{"formula": "O-site Cl dopant in a-InGaZnO₄ (3 K/ps quench)", "case": "fourfold-coordinated O site, originally 1.88 Å from Ga, 2.02 and 2.10 Å from two Zn, 2.29 Å from In, Fermi level at the bottom of the conduction band, ½Cl₂ and ½O₂ as references", "xc": "r2SCAN", "remark": "a learned potential made the glass; not checked against measurements; one site in one model; includes a lasting rearrangement of the glass", "E_form, charge state +1 [eV]": 1.36, "E_form, charge state -1 [eV]": 3.63}
{"formula": "amorphous SiO₂ film surface with an areal OH density of 4.1/nm²", "case": "reaction [CHO2]* + Mo(CO)6 → [CHO2]Mo(CO)5* + CO at a full inhibitor layer of HCOOH (bound by HCOOH + OH* → CHO2* + H2O; 4.1 per nm²), less one molecule per cell,, 1.45 nm² periodic slab model", "xc": "ωB97M-V//r2SCAN+rVV10", "remark": "not checked against measurements; one patch of a glass that a learned potential made; the slab has a lower form", "reaction energy with the products still adsorbed, referenced to the separated reactants [eV]": -0.04, "energy of the separated products relative to the separated reactants [eV]": 0.12}